Computed values

When a Si vacancy with 2 added H near the amorphous SiO2/amorphous InGaZnO4 interface (1.8 Å from interface 1 on the amorphous SiO2 side) is calculated with TASK (remark: one site in one model; a metastable level in HSE06; includes a wider rearrangement of the stack; the same calculation in HSE06 missed its lab check), the E(+2/+1) − EV, with EV of amorphous InGaZnO4 is 1.27 eV and the E(+1/0) − EV, with EV of amorphous InGaZnO4 is 0.86 eV.